Computed values

formula  case  method  Seebeck coefficient (1e+18 cm⁻³ doping, 300 K) [μV/K]  Seebeck coefficient (1e+19 cm⁻³ doping, 300 K) [μV/K]  Seebeck coefficient (1e+20 cm⁻³ doping, 300 K) [μV/K]  Seebeck coefficient (1e+21 cm⁻³ doping, 300 K) [μV/K]
InP  free holes  HSE06 + spin-orbit coupling  498  304  142  44